DFT results

crystal, symmetry, system, method, remark, result
Ba3SrAu2O, "Immm, no. 71", -, TM, -, electronic DOS in a window of about ±0.4 eV centered on the Fermi energy 0.754 states/eV per atom
rutile VO2, "P42/mnm, no. 136", "Ir_{V} defect, 1 of 8 replaced", MGGAC, -, electronic DOS in a window of about ±0.4 eV centered on the Fermi energy 0.291 states/eV per atom; DOS spin polarization near EF 98.74 %; total spin magnetic moment of the cell 6 μ_B; maximum local spin moment 1.224 μ_B
MgRuNiGa, "F-43m, no. 216", "neutral Ni_{Ru} defect, 32 atoms/cell", mBEEF, -, electronic DOS in a window of about ±0.4 eV centered on the Fermi energy 0.373 states/eV per atom
Ag3Cu4, "R3, no. 146", -, HSE06, -, electronic DOS in a window of about ±0.4 eV centered on the Fermi energy 0.230 states/eV per atom
ZrNb2N3, R32, -, N12, -, electronic DOS in a window of about ±0.4 eV centered on the Fermi energy 0.348 states/eV per atom
TaCo2, Fd-3m, "Cr substituting for Co, 1 in 16", TM, -, electronic DOS in a window of about ±0.4 eV centered on the Fermi energy 1.309 states/eV per atom; DOS spin polarization near EF -8.05 %
Ge, "R-3m, no. 166", -, r2SCAN, "doubtful: the k-mesh, or the interpolation on it, may be too coarse", electronic DOS in a window of about ±0.4 eV centered on the Fermi energy 0.536 states/eV per atom
NbW3S7Te, "P3m1, no. 156", "neutral Nb_{i} defect, 36 atoms/cell", rVV10, -, electronic DOS in a window of about ±0.4 eV centered on the Fermi energy 0.397 states/eV per atom
mitrofanovite Pt3Te4, -, "Y_{Pt} defect (next to 6 Te), 1 of 21 replaced", HSE12s, -, electronic DOS in a window of about ±0.4 eV centered on the Fermi energy 0.308 states/eV per atom
ordered Zr0.5Ti1.5CS, "P3m1, no. 156", "neutral Va_{S} defect (next to 6 Ti), 32 atoms/cell", LDA, -, electronic DOS in a window of about ±0.4 eV centered on the Fermi energy 0.366 states/eV per atom
TiTaCo2Al4, "Pmm2, no. 25", "neutral Va_{Ti} defect, 32 atoms/cell", r2SCAN+rVV10, -, electronic DOS in a window of about ±0.4 eV centered on the Fermi energy 0.552 states/eV per atom
PdNiPtSi2, "Pmc21, no. 26", -, LDA, -, electronic DOS in a window of about ±0.4 eV centered on the Fermi energy 0.198 states/eV per atom
Ti5Se8, C2/m, -, r2SCAN+SOC, -, electronic DOS in a window of about ±0.4 eV centered on the Fermi energy 0.656 states/eV per atom
TiAlN, "I-4m2, no. 119", -, HSE06, "doubtful: the average over energy may be far from the value at the Fermi level itself, and can even change the other way", electronic DOS in a window of about ±0.4 eV centered on the Fermi energy 0.397 states/eV per atom
SrAg6Zn6, C2/m, "neutral Ag vacancy (site 1 of 3), 26-atom cell", r2SCAN, -, electronic DOS in a window of about ±0.4 eV centered on the Fermi energy 0.337 states/eV per atom
B2 NiMn, "Pm-3m, no. 221", "Hf_{Ni} defect, 1 of 16 replaced", r2SCAN+rVV10, -, electronic DOS in a window of about ±0.4 eV centered on the Fermi energy 0.471 states/eV per atom; DOS spin polarization near EF -29.57 %; total spin magnetic moment of the cell 72.73 μ_B; maximum local spin moment 3.841 μ_B
ScCu4ZnAl2, "P4/mmm, no. 123", -, BEEF-vdW, -, electronic DOS in a window of about ±0.4 eV centered on the Fermi energy 0.396 states/eV per atom
Zn3In2Ge3N8, "Cmm2, no. 35", "C_{N} defect (next to 1 In and 3 Zn), 1 of 16 replaced", r2SCAN+SOC, -, electronic DOS in a window of about ±0.4 eV centered on the Fermi energy 0.092 states/eV per atom
SrRuSi3, "I4mm, no. 107", "neutral Va_{Ru} defect, 25 atoms/cell", PBEsol, -, electronic DOS in a window of about ±0.4 eV centered on the Fermi energy 0.405 states/eV per atom
Ca2Zn7Al, "P-4m2, no. 115", "La_{Ca} defect, 1 of 8 replaced", PBEsol, -, electronic DOS in a window of about ±0.4 eV centered on the Fermi energy 0.441 states/eV per atom
Ti4V3C2N5, "P-1, no. 2", "neutral Va_{V} defect (next to 2 C and 4 N), 28 atoms/cell", MS1, -, electronic DOS in a window of about ±0.4 eV centered on the Fermi energy 0.355 states/eV per atom
In3AlAsSb3, P3m1, -, HSE06, -, electronic DOS in a window of about ±0.4 eV centered on the Fermi energy 0.037 states/eV per atom
Sc5Ga2Si, "Fmmm, no. 69", "neutral Va_{Sc} defect (11-fold site), 32 atoms/cell", r2SCAN, -, electronic DOS in a window of about ±0.4 eV centered on the Fermi energy 0.853 states/eV per atom
MoRh2, "Pnma, no. 62", -, r2SCAN+D3(BJ), -, electronic DOS in a window of about ±0.4 eV centered on the Fermi energy 0.639 states/eV per atom
ScPdNiGa, "F-43m, no. 216", "Ti_{Sc} defect, 1 of 8 replaced", TASK, -, electronic DOS in a window of about ±0.4 eV centered on the Fermi energy 0.537 states/eV per atom
WSe6ICl6, "P-1, no. 2", -, r2SCAN+D3(BJ), -, electronic DOS in a window of about ±0.4 eV centered on the Fermi energy 0.547 states/eV per atom
Mo3Ir, "Pm-3n, no. 223", -, GAM, -, electronic DOS in a window of about ±0.4 eV centered on the Fermi energy 1.118 states/eV per atom
HfZr12Al3, P4/mmm, "neutral Zr vacancy (site 1 of 5), 32-atom cell", r2SCAN, -, electronic DOS in a window of about ±0.4 eV centered on the Fermi energy 1.008 states/eV per atom
L10 AuCu, "P4/mmm, no. 123", "Co_{Au} defect, 1 of 16 replaced", PBEsol, -, electronic DOS in a window of about ±0.4 eV centered on the Fermi energy 0.365 states/eV per atom; DOS spin polarization near EF -22.12 %; total spin magnetic moment of the cell 1.07 μ_B; maximum local spin moment 1.285 μ_B
L12 NbRu3, -, "Al_{Nb} defect, dopant: Al, 12.5%", r2SCAN+SOC, -, electronic DOS in a window of about ±0.4 eV centered on the Fermi energy 1.080 states/eV per atom
Ta9V3Nb2, P1, -, v2-sregTM, -, electronic DOS in a window of about ±0.4 eV centered on the Fermi energy 1.435 states/eV per atom
MoInO4, "I41md, no. 109", -, r2SCAN, -, electronic DOS in a window of about ±0.4 eV centered on the Fermi energy 0.280 states/eV per atom; DOS spin polarization near EF 93.16 %; maximum local spin moment 0.927 μ_B